Calculated properties

Cd2SbPS6, neutral S vacancy (3-fold site) in a sheet, 30-atom cell
functional: DFT-HSE06
remark: doubtful
IP: 6.60 eV

(11-20)-oriented CsCd4As3 surface [No. 166], 11.2 Å film
functional: DFT-r2SCAN
IP: 4.02 eV

(001)-oriented magnesium dicarbide surface [No. 139], 8.4 Å film
functional: DFT-PBEsol
IP: 6.71 eV

(11-20)-oriented thallium indium sulfide-II surface, 3.8 Å film
functional: DFT-PBEsol
IP: 5.83 eV

(10-10)-oriented 2H-copper(I) gallium oxide surface, 10.2 Å film
functional: B3LYP+D4
IP: 5.86 eV

GaAlO3 [R-3], (10-11) surface, 16.1 Å film
functional: revPBE+D3(BJ)
IP: 6.87 eV

Sb2Se3, sheet
functional: DFT-HSE06
IP: 5.47 eV

(100)-oriented Li3PS2Se2 surface [No. 113], 15.4 Å film
functional: DFT-PBE
IP: 5.92 eV

CaCdS2O8 [Amm2], (010) surface, 6.9 Å film
functional: DFT-PBEsol
IP: 7.61 eV

InGaAl2Sb4 [Cm], (010) surface, 4.4 Å film
functional: revPBE+D3
IP: 4.69 eV

ZrSSe [No. 164], freestanding sheet, 1 layer
functional: rev-vdW-DF2
remark: doubtful
IP: 6.02 eV

(10-10)-oriented 2H-carborundum surface, 10.7 Å film, hydrogen-capped
functional: DFT-HSE06
IP: 5.55 eV

(101)-oriented bismuth oxyselenide surface [No. 139], 3.7 Å film
functional: r²SCAN+D4
IP: 5.26 eV
experiment: Bi2O2Se (I4/mmm): ionisation energy 5.1 eV (n-type, valence band level)

(11-20)-oriented CdZnO2 surface [No. 156], 16.8 Å film
functional: PBEsol0
IP: 6.94 eV

(110)-oriented HfTiSe4 surface [No. 141], 9.3 Å film
functional: DFT (LDA)
IP: 6.10 eV

AlInO3 [P63/mmc], (10-10) surface, 5.7 Å film
functional: HSE06@PBE
IP: 7.22 eV

manganese trichloride [No. 153], freestanding sheet, 2 layers
functional: r²SCAN+rVV10
remark: not the ground state
IP: 6.98 eV

(11-20)-oriented GaAl2AsSb2 surface [No. 156], 8.6 Å film
functional: DFT-r2SCAN
IP: 5.12 eV

alpha-bismuth triselenide, freestanding sheet, 3 layers
functional: HSE06@PBE
IP: 5.70 eV

aluminum trichloride [No. 12], freestanding sheet, 1 layer
functional: vdW-DF-cx
IP: 7.83 eV

Sb2SeTe2 [No. 160], freestanding sheet, 1 layer
functional: PBE+D3(BJ)
remark: doubtful
IP: 4.87 eV

anti-Ruddlesden–Popper Ca4As2O [I4/mmm], (100) surface, 11.2 Å film
functional: WC
IP: 2.38 eV

(111)-oriented caesium hexachlorogermanate surface [No. 225], 5.7 Å film
functional: HSE06@PBE
IP: 7.52 eV

(100)-oriented monoclinic gallia surface, 11.9 Å film
functional: revPBE
IP: 7.03 eV